Computed values

Task: estimate the HSE06 result for V2GaCl6 [C2/m, No. 12].
Answer: theoretical smallest direct band-gap energy Eg,dir 1.44 eV